With r²SCAN, we obtain for In3AlP3Sb in Pmm2 a calculated density of 4.593 g/cm³, an average nearest-neighbour interatomic distance of 2.501 Å, a cell parameter a of 4.231 Å, a lattice constant b of 8.387 Å, a unit cell dimension c of 5.972 Å and an average distance from the P site to its 4 nearest neighbors of 2.544 Å.
With r²SCAN, we obtain for BaO6SiTe in #188 a CBM effective mass of 0.56 m0.
With r2SCAN+D3(BJ)-ATM+SOC, we obtain for Ag4LaZn2 in #139 an average DOS within approximately ±0.2 eV of the Fermi level of 0.459 states/eV per atom.
Calculations on InLiPtZr in #216 with AM05 yield a V/N of 17.0 Å^3/atom.
With r²SCAN, we obtain for FrAgF5 in C2/m (+1% biaxial strain in the (010) plane) an average DOS within approximately ±0.2 eV of the Fermi level of 0.074 states/eV per atom, a strain energy per atom of 0.438 meV/atom and an average of the two in-plane principal stresses (tension taken as positive) of 0.394 GPa.
Calculations on Pb3Se2Te in #11 with r²SCAN yield a cell parameter a of 7.702 Å, a lattice constant b of 4.452 Å, a unit cell dimension c of 10.91 Å, a calculated density of 8.054 g/cm³, an average nearest-neighbour interatomic distance of 3.120 Å and a cell angle beta (conventional cell) of 90.05 degrees.
Calculations on Hf2InTa in #123 with GGA-PBEsol yield a stiffness matrix element C13 of 100.5 GPa, a stiffness matrix element C33 of 143.4 GPa, a stiffness matrix element C44 of 87.13 GPa, a Drude ħω_p (rms average over x, y and z) of 4.463 eV, an ab-plane unscreened plasma frequency of 4.999 eV and a free-carrier plasma energy in the c direction of 3.126 eV.
Calculations on Al2NiPt in #123 (-1.6% uniaxial strain along [001]) with HSE yield a V/N of 13.2 Å^3/atom.